Formula & Symmetry & System & Functional & Lowest optical-branch frequency at the BZ center (negative for an imaginary mode) [cm^-1] \\
\hline
cubic perovskite lanthanum aluminate & - & - & DFT (r2SCAN) & 156.7 \\
silicon carbide & #187 & +1% uniaxial strain along [1-100] & rev-vdW-DF2 & 62.86 \\